First-principles data

Compound, Space group, Case, Functional, Work function Φ [eV]
Mg3Zn2, Immm, "(100) facet, 4.4 Å thick film", PBEsol, 3.79